Calculated properties

Compound, Space group, Theory, Au-site Vzz [×10²¹ V/m²], Asymmetry parameter η of the Au EFG tensor
La2Cu3AuGe4, P-4m2, r2SCAN meta-GGA, -6.04, 0.00
Sc2AuZn, P4/mmm, r2SCAN meta-GGA, -11.9, 0.00